First-principles data

formula	symmetry	functional	remark	highest zone-center phonon [cm-1]
Sr2In2O5	C2/m	PET-OMat-S (machine-learned potential)	without LO-TO splitting	541